DD-PBE0 on HSE06 geometries predicts that an Ag substitutional on Zn adjacent to a Sn substitutional on Zn in zinc monoxide (charge +2, spin 1/2, about C1 symmetry, nucleus: Zn with 4 O at 1.94 to 2.00 Å, 3.05 Å from the atom with the most spin) (remark: the isotropic part lacks core polarization) has an isotropic part of the zinc-67 hyperfine coupling of -9.27 MHz and a ⁶⁷Zn dipolar hyperfine coupling T (A∥ = a_iso + 2T) of -1.39 MHz.
r2SCAN on HSE06 geometries gives C on N's site next to Zn on Al's site in wurtzite AlN (P63mc) (charge -1, spin 1/2, about C3v symmetry, nucleus: Zn with 3 N at 2.00 Å and 1 C at 2.12 Å, part of the defect, 2.12 Å from the atom with the most spin) (remark: the isotropic part lacks core polarization) an isotropic part of the zinc-67 hyperfine coupling of 2.89 MHz and a ⁶⁷Zn dipolar hyperfine coupling T (A∥ = a_iso + 2T) of 14.8 MHz.
PBEsol on HSE06 geometries predicts that a Mg substitutional on In adjacent to a Zn substitutional on In in bixbyite diindium trioxide (charge -1, spin 1/2, on the In site with 6 O at a mean 2.18 Å and the In site with 6 O at a mean 2.19 Å, about C1 symmetry, nucleus: Zn with 5 O at 2.01 to 2.24 Å, part of the defect, 2.67 Å from the atom with the most spin) (remark: this charge is never the stable one; the isotropic part lacks core polarization) has an isotropic part of the zinc-67 hyperfine coupling of -12.5 MHz and a ⁶⁷Zn dipolar hyperfine coupling T (A∥ = a_iso + 2T) of 2.57 MHz.